According to TPSS, RhRu₇ in P6̄m2, hexagonal (at p = 10 GPa) has a near-Fermi-level density of states (DOS, window half-width ≈ 0.2 eV) of 1.381 states/eV per atom.

At the DFT-LDA level, HfTe₂ in P6₃mc, hexagonal shows a near-Fermi-level density of states (DOS, window half-width ≈ 0.2 eV) of 0.278 states/eV per atom.

According to vdW-DF-C09, Cu₂Ag in P6₃/mmc, hexagonal has a near-Fermi-level density of states (DOS, window half-width ≈ 0.2 eV) of 0.257 states/eV per atom.

According to r²SCAN, C15 LaNi₂ in Fd3̄m, cubic has a near-Fermi-level density of states (DOS, window half-width ≈ 0.2 eV) of 0.565 states/eV per atom.

According to vdW-DF-cx, Ta₇Ni in Pm3̄, cubic has a near-Fermi-level density of states (DOS, window half-width ≈ 0.2 eV) of 1.233 states/eV per atom.

At the r²SCAN level, YTi₂N₃ in I4/mmm, tetragonal shows a near-Fermi-level density of states (DOS, window half-width ≈ 0.2 eV) of 0.403 states/eV per atom.

At the r²SCAN level, Sc₄P₃S in Cmmm, orthorhombic ((100) plane strained biaxially by +1.6%, remaining dimensions unchanged) shows a near-Fermi-level density of states (DOS, window half-width ≈ 0.2 eV) of 0.223 states/eV per atom, an E_strain of 7.333 meV per atom and an average in-plane stress (tensile positive) of 3.793 GPa.

At the DFT-LDA level, VInO₃ in P6₃/mmc, hexagonal (using the VGaO₃ cell parameters) shows a near-Fermi-level density of states (DOS, window half-width ≈ 0.2 eV) of 0.823 states/eV per atom, a DOS spin polarization near EF of 99.16 % and a maximum local spin moment of 1.544 μ_B.

According to HSEsol, hexagonal WC (biaxially strained by -1.5% in the (112̄0) plane) has a near-Fermi-level density of states (DOS, window half-width ≈ 0.2 eV) of 0.097 states/eV per atom, an E_strain of 15.02 meV per atom and an average in-plane stress (tensile positive) of -15.96 GPa.

According to TPSS, CuZr in Pm-3m has a near-Fermi-level density of states (DOS, window half-width ≈ 0.2 eV) of 1.374 states/eV per atom and an average band velocity magnitude at EF of 3.001 10⁵ m/s.

According to GGA-PBEsol, MoSeTe in P3m1 (on the lattice of MnSeTe) has a near-Fermi-level density of states (DOS, window half-width ≈ 0.2 eV) of 0.573 states/eV per atom and an average band velocity magnitude at EF of 1.725 10⁵ m/s.

At the HSE level, CrMoFe₂As₄ in Pm, monoclinic shows a near-Fermi-level density of states (DOS, window half-width ≈ 0.2 eV) of 0.182 states/eV per atom, a DOS spin polarization near EF of 55.12 % and a maximum local spin moment of 3.292 μ_B.

At the GGA-PBEsol level, SnS in Pm3̄m, cubic shows a near-Fermi-level density of states (DOS, window half-width ≈ 0.2 eV) of 0.511 states/eV per atom and an average band velocity magnitude at EF of 6.615 10⁵ m/s.

According to rev-vdW-DF2, Nb₂GeSe₂ in R3̄m, rhombohedral (uniaxially strained by -3.6% along [11̄00], zero transverse strain) has a near-Fermi-level density of states (DOS, window half-width ≈ 0.2 eV) of 0.708 states/eV per atom, an E_strain of 11.26 meV per atom and a stress along the uniaxial loading direction (positive for tension) of -4.387 GPa.

According to r²SCAN, KDyO₂ in R3̄m, rhombohedral (remark: doubtful: the average over energy may be far from the value at the Fermi level itself, and can even change the other way) has a near-Fermi-level density of states (DOS, window half-width ≈ 0.2 eV) of 1.060 states/eV per atom.

At the r²SCAN level, FePtAl in P63/mmc shows a near-Fermi-level density of states (DOS, window half-width ≈ 0.2 eV) of 0.548 states/eV per atom, a DOS spin polarization near EF of -48.40 % and a maximum local spin moment of 3.069 μ_B.